Simulation summary

Crystal & Case & Theory & Remark & Average adsorption energy per adsorbate at a coverage of 8.3 nm⁻² (negative if bound) [eV] \\
\hline
an adlayer of CO on Al-terminated Ni2Al3(10-11) & 1.21 nm² cell & optB88-vdW//rev-vdW-DF2 & not checked against measurements; lies above a mixture of thinner and denser layers in rev-vdW-DF2 & -0.90 \\